DFT results

crystal; space group; theory; E_form [eV per atom]; lab value
Pd₂Cu₃Hg₄In; P4/mmm, no. 123; GGA-PBEsol; -0.09; -
Nb₄CoBe; F4̄3m, no. 216; r2SCAN meta-GGA; 0.07; -
CsCON; R3̄c, no. 167; r2SCAN meta-GGA; -1.10; -
InZrS₂; R3̄m, no. 166; r2SCAN meta-GGA; -1.29; -
CaSnAsBr₃; P3m1, no. 156; r2SCAN+rVV10; -1.31; -
Li₅InB₃; C2/m, no. 12; r2SCAN meta-GGA; -0.24; -
Tc₄Ru; P3̄m1, no. 164; r2SCAN+rVV10; 0.04; -
Zn₂Br₇Cl; C2/c, no. 15; r2SCAN+rVV10; -0.64; -
AuTl2Br; I4/mcm; r2SCAN+rVV10; -0.35; -
CaPdHg₂; Fm3̄m, no. 225; r2SCAN meta-GGA; -0.47; -
Sr₂OF₂; P3m1, no. 156; r2SCAN meta-GGA; -3.63; -
CsBaI₃; P4/nmm, no. 129; r2SCAN+rVV10; -1.92; -
PrPd2In; Fm-3m; r2SCAN meta-GGA; -0.75; -
PtTe; R3̄m, no. 166; r2SCAN+rVV10; -0.21; -
AlB2-type beryllium diboride; -; r2SCAN meta-GGA; 0.15; BeB2 (phase not stated): formation enthalpy -15.5 kcal/mol (298 K)
Gd₂Mo₂C₃; C2/m, no. 12; r2SCAN meta-GGA; -0.38; -
LaCoSi₂; Cmcm, no. 63; r2SCAN meta-GGA; -0.68; -
GaAlTe2; R3m; r2SCAN+D4; -0.44; -
Pt₅AgSi; P4/mmm, no. 123; r2SCAN meta-GGA; -0.32; -
Li₂Cd₃SnSb₄; P4/mmm, no. 123; r2SCAN meta-GGA; -0.03; -
BaSr₂Ge₂N₂; P2₁/m, no. 11; r2SCAN+rVV10; -0.85; -
Cs₃BP₂; C2/c, no. 15; r2SCAN+rVV10; -0.59; -
Li₆PdSi₂; P3m1, no. 156; r2SCAN meta-GGA; -0.32; -
BaPtGe₃; I4mm, no. 107; r2SCAN meta-GGA; -0.68; -
LiNbO3-type lithium osmate; -; r2SCAN meta-GGA; -1.52; -
ZrV₂H₃; R3̄m, no. 166; r2SCAN meta-GGA; -0.35; -
LaNiGa₂; Cmcm, no. 63; r2SCAN meta-GGA; -0.66; -
Th₂AlH₄; I4/mcm, no. 140; r2SCAN meta-GGA; -0.51; -
Ba₂MgCdTe₄; Pmc2₁, no. 26; r2SCAN meta-GGA; -1.43; -
Cs₂SO₄ (caesium sulfate); Fddd, no. 70; r2SCAN meta-GGA; -1.98; Cs2SO4 (β): formation enthalpy -339.38 kcal/mol (298 K)
CsPt₂Bi₂; P6₃/mmc, no. 194; r2SCAN meta-GGA; -0.32; -
Th₂O₂Te; I4/mmm, no. 139; GGA-PBEsol; -2.69; -